| Compound | System | Theory | Remark | Log10 of the rate constant of desorption of the gaseous product in s⁻¹ (250 °C) | Log10 of the reaction probability per collision (250 °C) |
|---|---|---|---|---|---|
| amorphous SiO2 with 4.1 OH per nm², carrying the product of O-H* + RuCpEt(CO)2 → O-Ru(C5H5)(CO)2* + C2H6 | reaction Ru(C5H5)(CO)2* + H2 → RuH(C5H5)(CO)2* + H* (with that H on an atom that held the fragment, and then RuC7H6O2 leaves to the gas), lateral cell area 1.45 nm², under 10 Pa of gas | transition-state theory on r²SCAN+rVV10 | not checked against measurements; one patch of a glass that a learned potential made; the precursor's own reaction is doubtful; the slab has a lower form | 10.8 | -12.3 |